{"formula": "ZnInGaO4 (indium gallium zinc oxide)", "sg": "R3m, No. 160", "case": "Pt replacing Ga (Pt_{Ga})", "xc": "r²SCAN", "nearest-neighbour Pt–O distance, charge state +2 [Å]": 1.92, "Δr(Pt) from the lattice site, q = +2 [Å]": 0.25, "nearest-neighbour Pt–O distance, charge state +1 [Å]": 2.00, "Δr(Pt) from the lattice site, q = +1 [Å]": 0.04, "nearest-neighbour Pt–O distance, charge state 0 [Å]": 2.02, "Δr(Pt) from the lattice site, q = 0 [Å]": 0.27}